{"compound": "cubic CoGaSn", "space_group": "F-43m, No. 216", "system": "aluminum incorporated on the gallium sublattice (AlGa), 1 in 8", "method": "rev-vdW-DF2", "density of states N(E) averaged over approximately EF ± 0.4 eV [states/eV per atom]": 0.715}
{"compound": "V5MoFe4", "space_group": "P4/mmm", "system": "(110) surface, 4.1 Å film", "method": "vdW-DF2", "remark": "doubtful: it includes the strain energy of another functional's geometry", "surface formation energy [J m⁻²]": 2.00}
{"compound": "MgPt8", "space_group": "I4/mmm", "method": "GGA-PBEsol", "bulk modulus [GPa]": 254}
{"compound": "TiCo", "space_group": "Pnma", "system": "(100) surface, 13.0 Å film", "method": "HISS", "density of states N(E) averaged over approximately EF ± 0.2 eV [states/eV per atom]": 0.469}